DFT results

We ran a mean-field microkinetic model on optB88-vdW//rev-vdW-DF2 (worse than guessing on published processes) on thermal ALD of Ru on Ru(0001) from Ru(C6H6)(chd), then NH3, then H2 (doses: 10 Pa for 2 s then 100 Pa for 10 s then 100 Pa for 10 s, with 5 s purges, chd: 1,3-cyclohexadiene) (remark: this model missed its lab check; the model has no sink for the precursor's carbon, so any that stays limits growth; no growth of Ru, with solid C favoured; that may be false, as this functional puts deposition too far uphill; a gap in growth may be false, as a full layer can jam in the model) and found that its net areal density of Ru atoms added per cycle at 200 °C is 0.00 atoms/nm² and its net areal density of Ru atoms added per cycle at 300 °C is 0.014 atoms/nm².